compound	symmetry	system	theory	remark	result
BaPd(SO4)2	C2/m	La on Ba's site	r²SCAN with HSE06 band edges	-	FWHM at 300 K of the luminescence from hole capture by a centre of charge 0 0.71 eV
BiS$_{2}$(100) surface	P2$_{1}$	outermost layer Bi, subsurface S, from the bulk band edges	r²SCAN+rVV10	-	ionisation energy 5.22 eV
Al$_{x}$Co$_{1-x}$P (x = 0.933)	F-43m	randomly mixed alloy	DFT-r2SCAN	Its Co was calculated without spin, though such an ion may have a moment. In our three tests the state with spin was the lower, so these values may be a wrong state's	cell volume per atom 20.2 Å³/atom
V$_{3}$AsTe$_{3}$(21-31) surface	P6$_{3}$/m	outermost layer V, subsurface Te, from the bulk band edges	DFT-HSE06	-	CBM depth below vacuum 4.87 eV
Sc$_{2}$InS	R-3m	neutral vacancy on the Sc sublattice, scandium-rich environment	DFT-r2SCAN	-	E$_{form}$ 2.25 eV
MgZnSe2	P-4m2	Li on Mg's site, in the growth that favours it most	r²SCAN+rVV10 with HSE06 band edges	-	defect formation energy of the +1 charge state for E$_{F}$ at the valence band edge 0.96 eV; defect formation energy of the 0 charge state for E$_{F}$ at the valence band edge 0.99 eV; defect formation energy of the -1 charge state for E$_{F}$ at the valence band edge 1.60 eV
calcite-type ScBO$_{3}$	-	vacancy on the B sublattice	r²SCAN with HSE06 band edges	-	E(+/2+) - E$_{VBM}$ 1.45 eV; E$_{CBM}$ - E(+/2+) 4.85 eV; E(2−/+) - E$_{VBM}$ 2.44 eV; E$_{CBM}$ - E(2−/+) 3.86 eV; E(3−/2−) - E$_{VBM}$ 2.75 eV; E$_{CBM}$ - E(3−/2−) 3.55 eV
CsCu$_{5}$Se$_{3}$(001) surface	Pmma	outermost layer Cs, subsurface 2 Se, from the bulk band edges	DFT-HSE06	The ionisation energy lies outside the usual range, so it may be wrong	ionisation energy 1.88 eV
ZrSnS3	Pnma	neutral Sn vacancy, Sn-rich	r²SCAN+rVV10	-	E$_{form}$ 2.57 eV
ZrRuP	Pnma	(210) surface, ending in P over Zr	DFT-r2SCAN	-	shift of the outer P atoms toward the vacuum, relative to the slab midplane -0.02 angstrom
Zn3GaAlSe6	R3	F on Se's site, site 3a at 0 0 0.63	r²SCAN with HSE06 band edges	further charges may be stable	E(−/+) - E$_{VBM}$ 2.40 eV; E$_{CBM}$ - E(−/+) 0.19 eV
SrCu$_{3}$O$_{4}$(110) surface	P4/mmm	outermost layer Cu$_{2}$O$_{2}$, subsurface SrCuO$_{2}$ and, on the other side, outermost layer SrCuO$_{2}$, subsurface Cu$_{2}$O$_{2}$	DFT-r2SCAN	-	average surface energy 1.16 J/m²; mean tensile surface stress τ (in-plane average) 2.5 N/m
diamond cubic Si	-	Si–Sb defect pair ($\mathrm{Si_{i}}$–$\mathrm{Sb_{Si}}$)	DFT-HSE06	shallow levels aren't counted	highest thermodynamically stable charge state 3 e
bixbyite In$_{2}$O$_{3}$	-	H–F defect pair ($\mathrm{H_{i}}$–$\mathrm{F_{O}}$)	DFT-HSE06	-	E$_{bind}$ for $\mathrm{F_{O}}^{•}$ + $\mathrm{H_{i}}^{•}$ -> ($\mathrm{F_{O}}$-$\mathrm{H_{i}}$)$^{••}$ (positive = bound) -0.31 eV
Sr$_{2}$Cu$_{2}$ZnO$_{2}$S$_{2}$(001) surface	I4/mmm	outermost layer half a plane of Cu, subsurface S, from the bulk band edges	DFT-HSE06	-	CBM depth below vacuum 2.47 eV
4H-SiC	-	vanadium on the Si site next to B on the Si site	DFT-r2SCAN	-	E$_{bind}$ for $\mathrm{B_{Si}}$′ + $\mathrm{V_{Si}}^{•}$ -> ($\mathrm{B_{Si}}$-$\mathrm{V_{Si}}$)$^{×}$ (positive = bound) 0.57 eV; E$_{bind}$ for $\mathrm{B_{Si}}$′ + $\mathrm{V_{Si}}^{×}$ -> ($\mathrm{B_{Si}}$-$\mathrm{V_{Si}}$)′ (positive = bound) 0.11 eV; E$_{bind}$ for $\mathrm{B_{Si}}$′ + $\mathrm{V_{Si}}$′ -> ($\mathrm{B_{Si}}$-$\mathrm{V_{Si}}$)′′ (positive = bound) -0.37 eV